Calculated properties

amorphous SiO2 with 4.1 OH per nm², reaction O-H* + SiMe3(NEt2) → O-SiMe3* + HNEt2 (first ligand exchange), 1.45 nm² cell / HSE06-D3(BJ)//r²SCAN+rVV10 (remark: r2SCAN+rVV10 missed its lab check on barriers; a higher saddle may lie on the way; one patch of a glass that a learned potential made; the reference surface relaxed to a lower form; the saddle covers only a later part of the step; the saddle covers only part of the step) / backward barrier from the adsorbed products: 0.99 eV
4H-carborundum, B-Mg pair (B_{C}–Mg_{Si}), 4H polytype, charge -2, spin 1/2, on the quasi-cubic site of C and the quasi-cubic site of Si, about C3v symmetry, nucleus: Mg with 3 C at 2.07 Å and 1 B at 2.21 Å, part of the defect, 2.21 Å from the atom with the most spin / PBEsol on HSE06 geometries (remark: the isotropic part lacks core polarization) / isotropic part of the ²⁵Mg hyperfine tensor: -11.7 MHz / anisotropic ²⁵Mg hyperfine coupling constant b (A∥ = a + 2b): -4.23 MHz
N(CH₃)₂ on Co/Si-terminated CoSi₂(110) / rev-vdW-DF2 / net charge of the adsorbed species by Bader analysis: -0.77 e / adsorption-induced work function change at a coverage of one adsorbate per 1.21 nm²: -0.67 eV / highest harmonic wavenumber of the adsorbate: 3038 1/cm
Sc(Me-amd)3 adsorbed on Al/Sc-terminated Al3Sc(111) precovered with 15.3 Al per nm², 2.03 nm² cell, Me-amd: N,N'-dimethylacetamidinate / r²SCAN+rVV10//rev-vdW-DF2 (remark: the same calculation in rev-vdW-DF2 missed its lab check on clean surfaces; the surface itself rearranges; the layer rearranges into a higher form than its reference, and a lower one may exist; it binds differently on the clean surface) / shift in adsorption energy vs. the clean surface (positive if weaker): -0.25 eV
initially unpassivated palladium (100) surface with chlorine adsorbed to an areal density of 0.8 atoms/nm², reaction 1/2 Cl2(g) → Cl(surface), in-plane supercell area: 1.21 nm2 / RPBE//r²SCAN+rVV10 (remark: r2SCAN+rVV10 missed its lab check; its electronic state is in doubt; r2SCAN+rVV10's magnetism here may be an artefact) / ΔE_r averaged over coverage from 0 to this value: -1.55 eV
corundum (aluminum(III) oxide), Si-Y pair (Si_{Al}–Y_{Al}), charge 0, spin 1/2, about C3 symmetry, nucleus: Al with 6 O at 1.83 to 2.01 Å, 3.39 Å from the atom with the most spin, mean of 3 alike / r²SCAN on HSE06 geometries (remark: this charge is never the stable one; the isotropic part lacks core polarization) / a_iso(²⁷Al): 6.85 MHz / ²⁷Al anisotropic hyperfine constant b (A∥ = a + 2b): 0.60 MHz
Co(0001) (clean surface), C atom (in CH3; bonded to 3 H, and to 3 Co of the surface) of the adsorbed product of the step AlMe3 → AlMe2* + Me*, surface concentration Γ = 1.19 nm⁻² / r²SCAN+rVV10 (remark: the product may have lower forms) / bond length d(C-H): 1.11 Å / C(adsorbate)-Co(surface) bond distance: 2.16 Å / height above the topmost non-hydrogen atom of the adsorbate-free surface: 1.7 Å
ligand redistribution MoH₃Cl(g) + SiH₄(g) → MoH₄(g) + SiH₃Cl(g) / r²SCAN-D4//ωB97X-D3(BJ) (remark: not checked against measurements) / molar reaction enthalpy Δ_rH at T = 298 K: 74.8 kJ mol⁻¹
bare (110) face of Mo, one impact of a neutral 25 eV Xe atom, at normal incidence, lateral offsets 0.87 Å from Mo at the top and 0.84 Å from Mo 2.1 Å down from the top, surface at 0 K, at F_max on the projectile / r2SCAN (remark: not checked against measurements; one trajectory, not a mean) / potential energy U, with U = 0 for the slab at rest and the projectile infinitely far away: 10.34 eV
gas-phase TS for protolytic formation of Ta(OH)₄I from Ta(OH)₃I₂ and H₂O with release of HI, singlet PES, step 2/2 / ωB97X-D3(BJ) / abs(ν_imag): 501 1/cm / Hirshfeld partial charge summed over the first reactant's atoms: 0.01 e
single Si vacancy in the near-interface region of Si₂N₂O on (001)-oriented Si, 0.9 Å into the Si from interface 1, at a site bonded to 2 N + 2 Si / HSE06 (remark: one site in one model; the carrier is trapped on other atoms nearby; its rebonding leaves an atom further out short of a bond; this method missed its lab check) / one third of the trace of the 29Si hyperfine tensor A, atom with the most spin, charge state -1: -411.2 MHz
monoclinic hafnium(IV) oxide (P2₁/c), Ca-Nb pair (Ca_{Hf}–Nb_{Hf}), charge 0, spin 1/2, about C1 symmetry, nucleus: O with 3 Hf at 2.04 to 2.19 Å, 2.79 Å from the atom with the most spin / PBEsol on HSE06 geometries (remark: this charge is never the stable one; the sign means little, as η is near 1) / ¹⁷O quadrupolar coupling constant C_Q: 1.16 MHz
h-boron nitride, Al-C pair (Al_{B}–C_{N}), +1 charge state, lattice parameters fixed at experimental values / r2SCAN (remark: such values missed their lab check) / N 1s ΔBE (initial state, defective minus perfect crystal, 2-atom average at 1.9 Å from the defect center): 0.12 eV / N 1s BE(defective) − BE(pristine), initial state only, 2-atom mean for the lower-valued of 2 kinds of site at 2.8 Å from the defect centre: 0.74 eV / initial-state N 1s core-level shift (CLS, binding-energy scale) from pristine bulk for one atom in the shell 2.8 Å from the defect center, higher in value of the shell's 2 site classes: 2.37 eV / N 1s ΔBE (initial state, defective minus perfect crystal, 2-atom average at 3.4 Å from the defect center): 1.12 eV / N 1s ΔBE (initial state, defective minus perfect crystal, 2-atom average at 3.6 Å from the defect center): 1.08 eV
orthorhombic (Pca2_1) Hf₀.₅Zr₀.₅O₂(001) ferroelectric capacitor with O-terminated RuO₂(100) electrodes at zero bias, 8 cation planes thick, ordered alloy, rutile RuO2 strained to fit the film, abrupt single-domain model, polarization counted from cubic fluorite, with 1 O added for each outermost cation at its top interface, polarized toward the top interface / spin-polarized r²SCAN+rVV10 on geometries relaxed without spin (remark: not checked against measurements; an energy is sensitive to spin; the reference film became distorted at an interface; includes any change in the interface's reconstruction) / uncorrected oxygen incorporation energy at the stoichiometric interface with respect to O₂ at 0 K: -0.03 eV per O added
amorphous In-Ga-Zn-O (In:Ga:Zn = 1:4:1), O atom (neighbours Ga at 1.82 Å (which has 4 O), Ga at 1.88 Å (5 O), Zn at 2.06 Å (5 O)), quenched sample no. 8, free of defects / LAK ΔSCF on r²SCAN geometries (remark: not checked against measurements; a learned potential made the glass) / oxygen 1s core-level binding energy minus its mean value in the film without defects: -0.25 eV
Co interstitial defect in hydrogenated amorphous silicon nitride with excess Si (SiN:H, 13 at.% H), mean of per-cell minimum-energy sites / PBEsol on r²SCAN geometries (remark: not checked against measurements; the glass is a bond-switching model; this method may prefer other sites) / transition level (+/-) above E_v: 0.92 eV